Calculated properties

| Formula | Space group | Case | Method | Result | measured |
|---|---|---|---|---|---|
| Zr8O3N6 | R-3m | - | r²SCAN | crystallographic density Dx 6.88 g/cm3; decomposition energy (negative if stable) 95 meV atom⁻¹; cohesive energy per atom 7.15 eV atom⁻¹; density of states at the Fermi energy 0.17 per eV per atom | - |
| HgSe | Pa-3 | - | r2SCAN+rVV10 | crystallographic density Dx 8.92 g/cm3; decomposition energy (negative if stable) 67 meV atom⁻¹; cohesive energy per atom 1.89 eV atom⁻¹; density of states at the Fermi energy 0.02 per eV per atom | HgSe (F-43m): cohesive energy 344 kJ/mol, or 1.78 eV per atom (heats of formation); HgSe (sphalerite, F-43m): density 8.239 g/cm³ (298 K, X-ray density) |
| tantalum | Cmmm, orthorhombic | - | r²SCAN | G-modulus 66 GPa; E-modulus 180 GPa | Ta (bcc, Im-3m): shear modulus 68.6 GPa, Young's modulus 186.33 GPa |
| LaLuB2O6 | P-1, triclinic | - | r2SCAN+U, at the ground state's structure | Ce(III) 5d level depth below EC (est.) 0.70 eV | - |
| Hf5NiSb3 | P63/mcm, hexagonal | (21-30) facet, NM calculation | r²SCAN | specific surface energy 1.31 J/m^2 | - |
| RbCu2PaS4 | C2/m, monoclinic | - | r²SCAN | crystallographic density Dx 4.89 g/cm3; decomposition energy (negative if stable) -84 meV atom⁻¹; cohesive energy per atom 4.66 eV atom⁻¹ | - |
| ScFe2Si2 | I4/mmm, tetragonal | - | r²SCAN | B0 133 GPa | - |
| BaAu2SnSe4 | I222, orthorhombic | (010) facet | r²SCAN | specific surface energy 0.15 J/m^2 | - |
| LaMgSiO4F | C2/c, monoclinic | - | r²SCAN | volume per atom 12.2 Å3/atom | - |
| cesium tantalate | P21/c, monoclinic | - | HSE | calculated minimum direct band gap 5.90 eV | - |
| thallium tungstate | P-1, triclinic | (101) facet | r2SCAN+rVV10 | specific surface energy 0.32 J/m^2 | - |
| FePt3Sb3As3Te2 | P21, monoclinic | neutral vacancy on the Sb sublattice (VSb), Sb-rich regime | r2SCAN+rVV10 | E_f 3.31 eV | - |